Computed values

sodium calcium phosphide (Na₄CaP₂) (R3̄m, #166) by r2SCAN+rVV10 → total magnetic moment per atom 0.00 μ_B/atom